Calculated properties

Formula  Space group  System  Functional  Remark  A_iso(¹⁷⁷Hf) [MHz]  Dipolar ¹⁷⁷Hf hyperfine coupling constant T (A∥ = a_iso + 2T) [MHz]
monoclinic HfO2  P21/c  La on Hf's site next to W on Hf's site, charge -1, spin 1, about C1 symmetry, nucleus: Hf with 7 O at 2.04 to 2.24 Å, 3.49 Å from the atom with the most spin  PBEsol on HSE06 geometries  hardly checked against measurements for such a metal; the isotropic part lacks core polarization  4.79  0.21